[r2SCAN+U+rVV10] Br₆Fe₂Rb (C2, #5): enthalpy of formation = -0.95 eV atom⁻¹